First-principles data

monoclinic Al₄Te₂SeS (Pm, #6), +0.5% biaxial strain parallel to (100) by DFT-LDA -> electron effective mass 0.57 mₑ
monoclinic Ge₅Si₉ (Cm, #8), +2.4% shear, axes [001] and [010] by PW91 -> electron effective mass 0.25 mₑ
tetragonal NbZr₂AlO₈ (I4̄, #82), uniaxial strain ε = -2% along [001] by r²SCAN -> electron effective mass 1.39 mₑ
tetragonal LaOCl (P4/nmm), +3% biaxial strain in the (100) plane by PBEsol+D3(BJ) -> electron effective mass 1.00 mₑ
PtSe2, sheet by r²SCAN -> electron effective mass 0.29 mₑ
cubic Si₃C₅ (P4̄3m, #215) by r²SCAN -> electron effective mass 0.64 mₑ
CsRbFCl (P4mm) by DFT-LDA -> electron effective mass 0.45 mₑ
orthorhombic Ge₃N₂O₃ (Cmc2₁, #36) by r²SCAN -> electron effective mass 0.23 mₑ
cubic TiZrBa₂O₆ (Fm3̄m, #225), -1.5% axial strain along [111] at fixed cross-section by r²SCAN (remark: doubtful: the result may have an error that comes from the set-up or the analysis) -> electron effective mass 0.64 mₑ
trigonal ZnPbSSe (P3m1, #156) by rev-vdW-DF2 -> electron effective mass 0.31 mₑ
tetragonal ZrLa₂PbO₆ (I4̄2m, #121) by GGA-PBE (remark: doubtful) -> electron effective mass 1.77 mₑ
tetragonal Ti₂CaBaO₆ (P4mm, #99) by GGA-PBE (remark: doubtful) -> electron effective mass 0.71 mₑ
monoclinic Ag₆S₂HCl (C2, #5) by GGA-PBEsol -> electron effective mass 0.31 mₑ
orthorhombic SnCaRb₂IBr₅ (Pmmm, #47) by PBE+D3(BJ) -> electron effective mass 0.20 mₑ
CsSnClI2 (Pmmm), -1.5% uniaxial strain along [010], other dimensions held by LAK -> electron effective mass 0.87 mₑ
cubic SnZn₆O₈ (Fm3̄m, #225) by WC -> electron effective mass 0.21 mₑ
monoclinic ordered In₀.₇₅Al₀.₂₅P (Cm, #8) by r²SCAN+D3(BJ) -> electron effective mass 0.12 mₑ
monoclinic ordered Si₀.₅Ge₂.₅N₄ (Pm, #6), +0.8% biaxial strain parallel to (001) by r²SCAN -> electron effective mass 0.29 mₑ
rutile-type CaBr₂, at 1 GPa by GLLB-SC -> electron effective mass 0.37 mₑ
tetragonal SnZrPb₂O₆ (P4mm, #99) by RPBE -> electron effective mass 0.40 mₑ
W3MoO12 (Amm2), -1.2% uniaxial strain along [010] by r²SCAN -> electron effective mass 0.27 mₑ
InSc2AlO6 (R3), +1.5% biaxial strain in the (0001) plane, other dimensions held by DFT-LDA -> electron effective mass 0.47 mₑ
Ga3AlO6 (R3), +4.5% biaxial strain in the (0001) plane, other dimensions held by GGA-PBE -> electron effective mass 0.21 mₑ
monoclinic GeSiN₂O (Cc, #9), uniaxial strain ε = +2% along [010] by rVV10 -> electron effective mass 0.41 mₑ